Calculated properties

V3Si2Ge4 (C2) by r2SCAN => D(E) averaged from about 0.4 eV below to about 0.4 eV above E_F 0.470 states/eV per atom, highest phonon frequency at q = 0 for the cell used in the calculation 358.3 1/cm, mixing enthalpy with respect to P6222 VGe2 and P6222 VSi2 29.47 meV/atom
In2Al5As4Bi3 (R3m), +0.8% uniaxial strain along [1-100] by r2SCAN => calculated bandgap energy 0.00 eV
HfPdCuSn (F-43m) by HSE06 => incompressibility 145 GPa
rhombohedral Ir3SnPb2 (R32) by r2SCAN => enthalpy of formation 0.05 eV atom⁻¹
rhombohedral Nb2W5 (R-3m), +1% biaxial strain parallel to (0001) by HSE12s (remark: doubtful: differences from other cells or methods may come from unequal k-meshes, smearings or other settings; without LO-TO splitting) => highest-frequency Γ mode without LO–TO splitting 254 1/cm
trigonal Ru2Ni (P-3m1), +0.8% biaxial strain parallel to (0001) by PBEsol => 300 K lattice-scattering resistivity in the basal plane 13.66 μΩ cm, e-ph resistivity at room temperature (I ∥ c) 21.86 μΩ cm, e-ph coupling constant 0.701, mean free path of electrons at room temperature 3.333 nm
monoclinic Ag2Ga2SSe3 (C2), +1.6% biaxial strain parallel to (001) by HSE06 => calculated bandgap energy 1.53 eV
Hf2N2Se (Immm) by LDA (remark: doubtful: it includes the strain energy of another functional's geometry) => enthalpy of formation -1.84 eV atom⁻¹
tetragonal BaAuCdGe2 (I-4m2) by LAK => D(E) averaged from about 0.2 eV below to about 0.2 eV above E_F 0.266 states/eV per atom
orthorhombic BaMg2S3 (Immm) by PET-OMat-S (machine-learned potential) => enthalpy of formation -1.63 eV atom⁻¹
monoclinic Sr2Bi2O2S3 (C2/m) by HSE06 => lattice constant a 13.14 Å, b-axis lattice constant 3.975 Å, cell parameter along the c axis 9.558 Å, crystal density 5.820 g/cm³, ⟨d_NN⟩ 2.393 Å, angle β between the conventional lattice vectors a and c 124.5 deg
ilmenite-type ZnSnO3 (R-3), +3% biaxial strain in the (0001) plane by r2SCAN => out-of-plane strain ε_⊥ for the (0001) orientation -2.490 %
rhombohedral KLi2As (R-3m) by PBEsol => mean atomic volume 23.2 Å^3/atom
gamma TiAl by HSE06 => mean atomic volume 16.0 Å^3/atom
monoclinic Si6GeCSn4 (C2), +1.2% biaxial strain parallel to (001) by PET-MAD-S 1.6 (machine-learned potential) (remark: without LO-TO splitting) => highest-frequency Γ mode without LO–TO splitting 581 1/cm
MgLaPd2Ge (I-4m2) by HSE06 => enthalpy of formation -0.82 eV atom⁻¹
TiCo4Ge3 (I4/mmm) by SOGGA => D(E) averaged from about 0.2 eV below to about 0.2 eV above E_F 0.914 states/eV per atom, spin polarisation of the electronic states near the Fermi level -49.13 %, largest atomic spin magnetic moment 0.655 μB
perovskite Ti3AlC, biaxially strained by +2.4% in the (001) plane, cell otherwise fixed by r2SCAN => ⟨d_NN⟩ 2.283 Å, minimum first-shell coordination distance d_min of C 2.084 Å, distance from C to its farthest first-shell neighbor 2.134 Å
IrPtSn4 (P4/mmm) by PBEsol (remark: doubtful) => mixing enthalpy with respect to Fm-3m PtSn2 and Fm-3m IrSn2 -27.64 meV/atom
rhombohedral TlYTe2 (R3m) by HISS => calculated bandgap energy 1.28 eV
tetragonal Ba2Ag (I4/mcm) by PBEsol => D(E) averaged from about 0.2 eV below to about 0.2 eV above E_F 1.221 states/eV per atom, isotropic shear modulus μ (Hill approximation) 7.12 GPa, E_VRH 18.80 GPa, single-crystal elastic constant C11 33.87 GPa, single-crystal elastic constant C12 13.18 GPa, single-crystal elastic constant C13 9.62 GPa
orthorhombic CdBe3S3Se (Pmm2) by DD-RSH-CAM => calculated lowest direct band-gap energy E_dir 4.217 eV
BeZnSi2Sb2P2 (C2) by BLYP => enthalpy of formation -0.11 eV atom⁻¹
rhombohedral Pt3TeS4Se (R3) by rVV10 => calculated bandgap energy 0.00 eV